First-principles data

Compound	Space group	Method	Result
trigonal K3Mg3Co5Ir4O24	#149	r2SCAN+rVV10	shear modulus 23 GPa; Young's modulus 60 GPa
V3Pd5Cu	Imm2	DFT (r2SCAN)	largest atomic moment 1.60 μB; magnetisation 0.00 T; size of the spin polarisation at Fermi level 0.00 %
Ti2CO2	Cmmm	r2SCAN+rVV10	net magnetic moment 0.0 μB/atom
zincblende cadmium telluride	#216	r2SCAN+rVV10	energy to give off solid Cd 1.03 eV per Cd atom